Calculated properties

When C16H12N2O6Zn (P-1, no. 2) is calculated with HSE06 hybrid DFT, the computed VBM–CBM gap is 3.8 eV.

We ran HSE06 hybrid DFT on Rb3LiU3S8 (R-3m, no. 166) and found that its computed VBM–CBM gap is 2.4 eV.

When CsBS3O11 (P21/c, no. 14) is calculated with HSE06 hybrid DFT, the computed VBM–CBM gap is 7.9 eV.

When BaCo2Ge2 (I4/mmm, no. 139) is calculated with r2SCAN meta-GGA, the computed VBM–CBM gap is 0.0 eV.

We ran HSE06 hybrid DFT on CsSrMnBr5 (C2/c) and found that its computed VBM–CBM gap is 5.0 eV.

When Cs3CuF7 (P4/mbm) is calculated with HSE06 hybrid DFT, the computed VBM–CBM gap is 0.5 eV.

When GeBi2Po4 (R-3m, no. 166) is calculated with HSE06 hybrid DFT, the computed VBM–CBM gap is 0.3 eV.

When LiAu(IO3)4 (P-1, no. 2) is calculated with HSE06 hybrid DFT, the computed VBM–CBM gap is 3.1 eV.